DFT results

Sc at the Σ5 (310)[001] symmetric tilt grain boundary in fcc Cu (1.24 solute atoms per nm²) was studied in PBEsol (remark: the same calculation in r2SCAN missed its lab check), where its segregation energy from its most stable site in bulk Cu (negative if bound) (most stable site) equals -1.42 eV.